Computed values

crystal  symmetry  case  functional  remark  result
triclinic C$_{15}$H$_{15}$NO$_8$  P$\bar{1}$  chlorine substituting for oxygen, site 2i at 0.24 0.18 0.46, in equilibrium with the phases into which the crystal would decompose  r²SCAN+rVV10 with HSE06 band edges  -  formation energy for E$_F$ in the middle of the band gap 0.77 eV
monoclinic CdZn$_2$S$_3$  Cc  interstitial sulfur  HSE06  -  charge-state transition level (1+/0) referenced to the VBM 0.55 eV; charge-state transition level (1+/0) under the CBM 2.27 eV
CsNO3  P31  (10-10) surface, ending in O over O, O and 2 N, from the bulk band edges  r2SCAN  -  valence band maximum below the vacuum level 6.34 eV
tetragonal LiTlS  P4/nmm  interstitial thallium, in the growth that favours it most  r²SCAN+rVV10 with HSE06 band edges  further charges may be stable  defect formation energy of the +1 charge state for E$_F$ at the valence band edge -0.04 eV; defect formation energy of the 0 charge state for E$_F$ at the valence band edge 1.26 eV; defect formation energy of the -1 charge state for E$_F$ at the valence band edge 2.52 eV